Calculated properties

HgZnSe2 (space group I-42d) was studied in r2SCAN+rVV10, where its K_0 equals 60 GPa.